Simulation summary

PbGe3O8 (C2/m, #12), +1.6% uniaxial strain along [010] by r2SCAN meta-GGA -> computed smallest direct gap 0.830 eV
C6H2B2Cl2Se4 (P-1, #2) by RS-DDH -> computed smallest direct gap 4.982 eV
SrCaZn4Al4N8 (P1) by HSE06 hybrid DFT -> computed smallest direct gap 3.238 eV
h-tungsten trioxide (P6/mmm, #191), +3.38% shear strain between [1-100] and [0001] by r2SCAN meta-GGA -> computed smallest direct gap 1.727 eV; vs observed: unstrained WO3 (P21/c): smallest direct gap 3.5 eV (direct optical gap, photoelectrochemical)